First-principles data

| Formula | Space group | System | Theory | Result |
|---|---|---|---|---|
| ordered In0.5Ga0.5Se0.5Te0.5 | P63mc, #186 | - | r2SCAN+D3(BJ) | formation enthalpy -0.5 eV atom⁻¹ |
| TaZn3 intermetallic | P63/mmc, #194 | (0001)-oriented surface, 11.1 Å film | SevenNet-l3i5 (machine-learned potential) | surface energy per unit area 1.2 J/m2 |